First-principles data

Within r2SCAN, a Zn atom (bonded to 3 O; to 4 O without the defect; 1.42 Å from the defect) at an O vacancy (charge 0; the missing O was bonded to 1 In and 2 Zn; nearest metals Zn at 1.4 Å, Zn at 1.7 Å, In at 1.9 Å, Zn at 3.4 Å and Zn at 3.5 Å) in amorphous In-Zn oxide (In:Zn = 1:1) (remark: such values missed their lab check; a learned potential made the glass; the sign means little, as η is near 1) is found to have a C_Q (e²qQ/h) of ⁶⁷Zn of 15.1 MHz and an electric field gradient asymmetry parameter of 0.95.